First-principles data

Task: estimate the LDA result for a two-dimensional (2D) nanosheet of WZrS3Se (remark: doubtful).
Answer: work function 6.00 eV